Computed values

Formula & Symmetry & Theory & Remark & ω_max(Γ) [cm⁻¹] \\
\hline
ClIRb & I4/mmm & r2SCAN+rVV10 & without LO-TO splitting & 200 \\
potassium sodium hexafluorosilicate (KNaSiF₆) & F4̄3m & r2SCAN+rVV10 & without LO-TO splitting & 726 \\
Ag₂Cl₅K₃ & Imm2 & r2SCAN+rVV10 & without LO-TO splitting & 206 \\
MoSb2O6 & Pc & r2SCAN+rVV10 & without LO-TO splitting & 957 \\
BiGeSbO6 & P312 & r2SCAN & without LO-TO splitting & 694 \\
AsPRu & P2₁/c & r2SCAN+rVV10 & without LO-TO splitting & 448 \\
lithium tetrafluoroborate (LiBF₄) & I4₁/amd & PBEsol & without LO-TO splitting & 1082 \\
ordered Na₁.₅Li₀.₅BeF₄ & C2/c & r2SCAN & without LO-TO splitting & 982 \\